HSE06 gives Cd3Pb2Se4Te (R3m) a volume of 34.2 Å³/atom.

PBEsol predicts that orthorhombic AsGa5N3P (#44) has a density of states within about 0.2 eV of the Fermi level of 0.075 states/eV per atom.